Simulation summary

tetragonal Y₂RuZn₄ [P4/nmm]; r²SCAN; DOS at E_F: 0.13 per eV per atom